r2SCAN meta-GGA run on Pr4Re6O19 in I23 (remark: 4f moments left out) finished: largest local moment = 0.46 μB, magnetization = 0.00 T, abs(P(EF)) = 0.00 %, magnetic energy difference ΔE = E_other − EFM (lowest-energy other order) = -14 meV per magnetic atom
rev-vdW-DF2 run on Lu(OH)2Cl in P21/m finished: calculated bandgap energy = 4.69 eV